First-principles data

compound; case; theory; remark; thermodynamic energy threshold E_thr at 0 K [eV]
gas-phase ion-pair formation e⁻ + MeNHNH2 → CH3NNH2⁺ + H⁻ + e⁻; parent molecule: methylhydrazine; PBE0-D3(BJ)//ωB97X-D3(BJ); not checked against measurements; 9.64
dissociative attachment process e + TaO₂(OH) → O + TaO(OH)⁻ in the gas phase; -; B2GP-PLYP-D3(BJ)//ωB97X-D3(BJ); not checked against measurements; 5.61
gas-phase DEA reaction ZrOF + e⁻ → ZrO + F⁻; -; ωB97M-V//ωB97X-D3(BJ); "not checked against measurements; a ground state's spin is unsure; spin-contaminated"; 2.95
gas-phase dissociative electron attachment e⁻ + Ni(EtCp)(OH) → Ni(OH)⁻ + EtCp; -; ωB97M-V//ωB97X-D3(BJ); "not checked against measurements; a ground state's spin is unsure"; 2.42